HSE06 on r2SCAN geometries gives SiGe (F-43m) with Mg on 3.12% of the Ge sites (7.3×10²⁰ cm⁻³) (ordered alloy, periodic array of neutral dopants, at the undoped r2SCAN lattice, no spin-orbit coupling) (remark: not checked against measurements; unreliable, as the coarse k-mesh may polarize the carriers falsely; its carriers are neither clearly free nor bound) a CB edge exchange splitting (minority spin minus majority spin) of 0.017 eV.